Q: What does r2SCAN+D3(BJ) give for a two-dimensional structure of Re2ZnO8 (P-3m1, No. 164) (2L)?
A: The ⟨d_NN⟩ is 1.760 Å.